amorphous Si68Al18P14 oxide / r²SCAN+rVV10 (remark: a learned potential made the glass) / mean Born charge (Al) 2.73 e / mean Born charge (O) -1.59 e / mean Born charge (P) 3.46 e / mean Born charge (Si) 3.18 e
a-In$_{22.1}$Sn$_{7.9}$Mg$_{7.5}$Si$_{2}$O$_{60.5}$ / r²SCAN+rVV10 (remark: a learned potential made the glass) / mean Born charge (In) 3.23 e / mean Born charge (Mg) 2.10 e / mean Born charge (O) -2.06 e / mean Born charge (Si) 3.25 e / mean Born charge (Sn) 3.93 e
a-SiTe$_{3}$ / r²SCAN+rVV10 (remark: a learned potential made the glass) / mean Born charge (Si) 1.80 e / mean Born charge (Te) -0.60 e
a-Zr$_{25.2}$La$_{7.3}$Ti$_{2.1}$O$_{65.5}$ / r²SCAN+rVV10 (remark: a learned potential made the glass) / mean Born charge (La) 4.31 e / mean Born charge (O) -2.58 e / mean Born charge (Ti) 4.60 e / mean Born charge (Zr) 5.09 e